Crystal	Space group	System	Theory	Remark	Result	observed
Ba$_2$Zn$_4$Bi$_3$P (barium zinc bismuth phosphide)	C222, orthorhombic	under biaxial strain of +1.5% in the (001) plane	r²SCAN	-	volume 26.9 Å³ per atom	-
Sc$_4$SiGeS$_2$	I$\bar{4}$m2, tetragonal	-	DFT-LDA	-	volume 18.0 Å³ per atom	-
CaRh2GaSi	I4mm	at 5 GPa	OFR2	-	density of states within about 0.2 eV of the Fermi level 0.408 states/eV per atom	-
ScYO$_4$ (scandium yttrium oxide)	Cm, monoclinic	-	r²SCAN	-	density 4.672 g/cm³; mean distance to the nearest neighbour 1.920 Å; lattice constant a 6.687 Å; lattice constant b 3.558 Å; lattice constant c 5.945 Å; β of the conventional cell 96.06 °	-
KN$_3$ (potassium nitride)	R$\bar{3}$m, rhombohedral	shear strain of +6.75% between the [1$\bar{1}$00] and [11$\bar{2}$0] directions	GGA-PBEsol	-	lowest optical phonon at the zone centre (negative if imaginary) 124.5 cm⁻¹; mean electronic relative permittivity 2.229; long-wavelength refractive index (mean over directions) 1.493	unstrained KN3 (I4/mcm): electronic permittivity 2.3
c-BP	-	-3% (110) biaxial strain, out-of-plane dimension fixed	GGA-PBEsol	-	energy relative to the unstrained cell 32.71 meV/atom; mean in-plane stress, positive in tension -15.42 GPa	-
LiSnP (lithium tin phosphide)	P3m1, trigonal	-	HSE	-	calculated band gap 0.72 eV	-
intermetallic LaAuPb	P6$_3$mc, hexagonal	-	r²SCAN	-	energy of formation -0.84 eV per atom	-
In$_5$Ga$_2$P$_5$As$_2$	R3m, rhombohedral	+1.5% (0001) biaxial strain, out-of-plane dimension fixed	RS-DDH	-	calculated smallest direct gap 0.586 eV	-
CsTlCaBrI$_3$	Imm2, orthorhombic	-	HISS	-	calculated smallest direct gap 4.535 eV	-
AlInN$_2$ (aluminum indium nitride)	Pmc2$_1$, orthorhombic	-	DFT-LDA	-	volume 12.4 Å³ per atom	-
Mg$_3$ZnSe$_4$ (magnesium zinc selenide)	I$\bar{4}$2m, tetragonal	-	r²SCAN	-	static permittivity 7.3	-
BeMg3SeTeS2	Cm	uniaxial strain ∥ [010]: +1.6%, transverse dimensions constant	r²SCAN	-	lowest optical phonon at the zone centre (negative if imaginary) 66.31 cm⁻¹; mean electronic relative permittivity 4.570; long-wavelength refractive index (mean over directions) 2.138	-
paramontroseite VO$_2$	Pnma, orthorhombic	under biaxial strain of -2.4% in the (010) plane	SevenNet-0 (machine-learned potential)	doubtful: it relaxed to a cell whose proportions differ from the given one's by over 8%	energy relative to the unstrained cell 6.564 meV/atom; mean in-plane stress, positive in tension -4.016 GPa	-
Au2SnInSb	P3m1	-	SG4	-	volume 23.6 Å³ per atom	-
BaSrPF	P4/nmm	-	r²SCAN+D4	without LO-TO splitting	top optical phonon 247 cm⁻¹	-
In$_4$Pd$_4$BiSb$_3$ (indium palladium bismuth antimonide)	P$\bar{4}$3m, cubic	-	MACE-MPA-0 (machine-learned potential)	-	volume 23.8 Å³ per atom	-
PbZnSe$_2$ (lead zinc selenide)	R3m, rhombohedral	-	r²SCAN+rVV10	-	mean electron mass 0.25 electron masses	-
Mg$_3$ZnSe$_3$Te	Pm, monoclinic	-	r²SCAN+SOC	-	energy of formation -1.21 eV per atom	-
intermetallic MgTiGa$_6$	P4/mmm, tetragonal	-	AM05	-	density of states within about 0.2 eV of the Fermi level 0.393 states/eV per atom	-
intermetallic NiAu$_4$Ag	P4/mmm, tetragonal	shear strain of +3% between the [100] and [001] directions	r²SCAN	-	lowest optical phonon at the zone centre (negative if imaginary) 44.14 cm⁻¹	-
Sn$_2$AsS	R$\bar{3}$m, rhombohedral	uniaxially strained by -3.6% along [11$\bar{2}$0]	r²SCAN	without LO-TO splitting	top optical phonon 164 cm⁻¹	-
NbVInC (niobium vanadium indium carbide)	P$\bar{3}$m1, trigonal	-	PET-OMAD-S (machine-learned potential)	-	shear modulus (Hill average) 89.08 GPa; Young's modulus (Hill average) 222.5 GPa; elastic constant C11 259.6 GPa; elastic constant C12 80.05 GPa; elastic constant C13 98.55 GPa; elastic constant C33 257.9 GPa	-
intermetallic Pt$_4$Ta$_3$Nb	I4/mmm, tetragonal	-	PET-MAD-S 1.6 (machine-learned potential)	-	energy of formation -0.67 eV per atom	-